First-principles data

Interstitial H in rutile TiO2 (P42/mnm) (charge 0, spin 1/2, about C1 symmetry, nucleus: Ti with 6 O at 1.88 to 2.02 Å, 2.83 Å from the atom with the most spin) was studied in DD-PBE0 on HSE06 geometries (remark: hardly checked against measurements for such a metal; the orbital term is left out, and may be large), where its ⁴⁷Ti anisotropic hyperfine coupling b (A∥ = a + 2b) equals -2.28 MHz. Titanium substituting for silicon (TiSi) in 4H-silicon carbide (#186) (4H polytype, charge -1, spin 1/2, on the quasi-cubic site of Si, about C1 symmetry, nucleus: Ti with 4 C at 2.02 to 2.12 Å, part of the defect and with the most spin) was studied in DD-PBE0 on HSE06 geometries (remark: transition-metal guests' couplings missed their lab check; not fully relaxed; sensitive to the k-mesh; the orbital term is left out, and may be large), where its ⁴⁷Ti anisotropic hyperfine coupling b (A∥ = a + 2b) equals 12.0 MHz.